| compound | space group | theory | result |
|---|---|---|---|
| palladium selenite (PdSeO3) | P2_1/m | r2SCAN+rVV10 | mean Pd on-site force constant 342 N/m; mean Se on-site force constant 473 N/m; mean O on-site force constant 247 N/m |
| rubidium hexafluoroplatinate(IV) (Rb2PtF6) | P-3m1 | r²SCAN | mean Rb on-site force constant 36 N/m; mean Pt on-site force constant 858 N/m; mean F on-site force constant 143 N/m |
| NbNiP | Pnma | r²SCAN | mean Nb on-site force constant 212 N/m; mean Ni on-site force constant 146 N/m; mean P on-site force constant 219 N/m |
| YF3 | Cmcm | r²SCAN | mean Y on-site force constant 241 N/m; mean F on-site force constant 115 N/m |
| GeSbTe3 | R-3 | r2SCAN+rVV10 | mean Ge on-site force constant 174 N/m; mean Sb on-site force constant 69 N/m; mean Te on-site force constant 78 N/m |
| AgCuSc2O4 | P-6m2 | r²SCAN | mean Ag on-site force constant 128 N/m; mean Cu on-site force constant 171 N/m; mean Sc on-site force constant 237 N/m; mean O on-site force constant 205 N/m |
| Zr4Fe2N | Fd-3m | r²SCAN | mean Zr on-site force constant 179 N/m; mean Fe on-site force constant 95 N/m; mean N on-site force constant 179 N/m |
| calcite lutetium borate | R-3c | r²SCAN | mean Lu on-site force constant 228 N/m; mean B on-site force constant 616 N/m; mean O on-site force constant 321 N/m |
| cubic SrF2 | Fm-3m | r²SCAN | mean Sr on-site force constant 134 N/m; mean F on-site force constant 75 N/m |
| CaV2O5 | Pmmn | r2SCAN+U | mean Ca on-site force constant 114 N/m; mean V on-site force constant 566 N/m; mean O on-site force constant 237 N/m |
| Ni2PdF6 | P-31m | r2SCAN+U | mean Ni on-site force constant 246 N/m; mean Pd on-site force constant 207 N/m; mean F on-site force constant 122 N/m |
| NaLiS | P4/nmm | r²SCAN | mean Na on-site force constant 35 N/m; mean Li on-site force constant 58 N/m; mean S on-site force constant 83 N/m |
| NaSm3GeS7 | P6_3 | r²SCAN | mean Na on-site force constant 79 N/m; mean Sm on-site force constant 112 N/m; mean Ge on-site force constant 267 N/m; mean S on-site force constant 121 N/m |
| BaTh(PO4)2 | C2/c | r²SCAN | mean Ba on-site force constant 60 N/m; mean Th on-site force constant 300 N/m; mean P on-site force constant 1007 N/m; mean O on-site force constant 321 N/m |
| SrZnVF6 | P312 | r2SCAN+U | mean Sr on-site force constant 121 N/m; mean Zn on-site force constant 181 N/m; mean V on-site force constant 267 N/m; mean F on-site force constant 100 N/m |
| NiPdGe | P4/nmm | r²SCAN | mean Ni on-site force constant 166 N/m; mean Pd on-site force constant 95 N/m; mean Ge on-site force constant 179 N/m |
| Co3O2F4 | P2_1/c | r2SCAN+U | mean Co on-site force constant 265 N/m; mean O on-site force constant 235 N/m; mean F on-site force constant 112 N/m |
| TaMn2B4 | Immm | r²SCAN | mean Ta on-site force constant 396 N/m; mean Mn on-site force constant 228 N/m; mean B on-site force constant 250 N/m |
| Cd3Tl2Sb3 | C2/m | r2SCAN+rVV10 | mean Cd on-site force constant 61 N/m; mean Tl on-site force constant 22 N/m; mean Sb on-site force constant 90 N/m |
| BaTm2NiO5 | Immm | r2SCAN+U | mean Ba on-site force constant 94 N/m; mean Tm on-site force constant 248 N/m; mean Ni on-site force constant 271 N/m; mean O on-site force constant 165 N/m |
| tungsten sulfoselenide (WSeS) | P-6m2 | r2SCAN+rVV10 | mean W on-site force constant 407 N/m; mean Se on-site force constant 216 N/m; mean S on-site force constant 215 N/m |
| perovskite SmVO3 | - | r2SCAN+U | mean Sm on-site force constant 207 N/m; mean V on-site force constant 326 N/m; mean O on-site force constant 185 N/m |
| ZnNiFeF6 | P4_2nm | r2SCAN+U | mean Zn on-site force constant 174 N/m; mean Ni on-site force constant 230 N/m; mean Fe on-site force constant 195 N/m; mean F on-site force constant 116 N/m |
| calcium gallate (CaGa2O4) | Pna2_1 | r²SCAN | mean Ca on-site force constant 120 N/m; mean Ga on-site force constant 380 N/m; mean O on-site force constant 236 N/m |